Computed values

At the DFT (r2SCAN) level, a Zn atom (bonded to 4 O; 3.96 Å from the defect) at an O vacancy holding two H (charge 0; as two H on metals; the missing O was bonded to 2 Ga and 1 Zn; nearest metals Ga at 1.7 Å, Ga at 1.9 Å, Zn at 3.4 Å, In at 3.9 Å and Ga at 4.1 Å) in amorphous InGaZnO4 of low density (5.24 g/cm³) (remark: such values missed their lab check; a learned potential made the glass) shows a zinc-67 quadrupolar coupling C_Q of 26.4 MHz and an asymmetry parameter of the nuclear quadrupole interaction of 0.71.